Computed values

With DFT (PBEsol), we obtain for calcium lanthanum aluminum silicide (CaLaAl2Si2) (C2/m, #12) a B0 of 68 GPa. Calculations on Ag2Al2SeS3 (C2) with DFT (PBEsol) yield a B0 of 71 GPa. Calculations on intermetallic BaMgPdAl (R3m, #160) with DFT (PBEsol) yield a B0 of 39 GPa. With DFT (r2SCAN), we obtain for In2Cu2Sn (C2/c) a B0 of 71 GPa. With PET-OMat-S (machine-learned potential), we obtain for hafnium zirconium vanadium nitride (Hf3Zr2V3N8) (R3m, #160) a B0 of 230 GPa. With DFT (PBEsol), we obtain for intermetallic Ti3Mo2Pt (Cmmm, #65) a B0 of 200 GPa. Calculations on Cu4Pb3CaAs4F4 (I4mm, #107) with PET-MAD-S 1.6 (machine-learned potential) yield a B0 of 65 GPa. With DFT (r2SCAN), we obtain for Au6AgIn2 (P42/mnm) a B0 of 124 GPa. Calculations on strontium hafnium aluminum oxide (Sr3HfAl2O9) (P-3m1, #164) with hybrid DFT (HSE06) yield a B0 of 163 GPa. With MACE-MPA-0 (machine-learned potential), we obtain for intermetallic RuPb8 (P-62m, #189) a B0 of 40 GPa. Calculations on intermetallic BaLaPd2Ga2 (P-3m1, #164) with MACE-MPA-0 (machine-learned potential) yield a B0 of 54 GPa. Calculations on manganese antimonide (Mn3Sb2) (R-3m, #166) with DFT (r2SCAN) (remark: doubtful) yield a B0 of 47 GPa. Calculations on Au3SbBi2 (Cmcm) with DFT (PBEsol) yield a B0 of 94 GPa. With PET-OMat-S (machine-learned potential), we obtain for RuSc2GeSi (C2/m, #12) a B0 of 114 GPa. Calculations on intermetallic IrCo2 (P-6m2, #187) with DFT (r2SCAN) (remark: not the ground state; doubtful) yield a B0 of 261 GPa. Calculations on lanthanum silver gold silicide (La2AgAuSi2) (C2/m, #12) with DFT (PBEsol) yield a B0 of 90 GPa. Calculations on SnSi7Ge8 (P3m1) with SevenNet-0 (machine-learned potential) yield a B0 of 73 GPa. With DFT (PBEsol), we obtain for CsRbY2Se4 (P-6m2) a B0 of 39 GPa. With DFT (PBEsol), we obtain for Sc4SnC2Se (P-6m2) a B0 of 108 GPa. With PET-MAD-S 1.6 (machine-learned potential), we obtain for intermetallic LaRh4In6 (I-42m, #121) a B0 of 104 GPa. With DFT (r2SCAN), we obtain for Ga2ZnS2Se2 (P1, #1) a B0 of 49 GPa. Calculations on intermetallic SrMgPd2 (R-3m, #166) with PET-MAD-S 1.6 (machine-learned potential) yield a B0 of 49 GPa. With DFT (PBEsol), we obtain for intermetallic Ru4Co9Cu (P3m1, #156) a B0 of 261 GPa. With DFT (PBEsol), we obtain for intermetallic LaYRuCu (F-43m, #216) a B0 of 91 GPa. With DFT (PBEsol), we obtain for Ca3Ba3As4P2 (R32, #155) a B0 of 44 GPa. With PET-OMAD-S+D3(BJ) (machine-learned potential), we obtain for Ga3In2As2Sb3 (Imm2, #44) a B0 of 55 GPa. Calculations on AsNO (Cc, #9) with MACE-MPA-0 (machine-learned potential) yield a B0 of 26 GPa. Calculations on scandium silver selenide (ScAgSe2) (P-3m1, #164) with DFT (PBEsol) yield a B0 of 76 GPa. With SevenNet-0 (machine-learned potential), we obtain for Zr3SiO (Cmcm, #63) a B0 of 179 GPa. With DFT (PBEsol), we obtain for zirconium niobium cobalt germanide (ZrNb2Co4Ge4) (Immm, #71) a B0 of 202 GPa. With DFT (PBEsol), we obtain for RhCo (P-3m1) a B0 of 258 GPa. With MACE-MPA-0 (machine-learned potential), we obtain for intermetallic VNi2Al3 (P4/mmm, #123) a B0 of 147 GPa.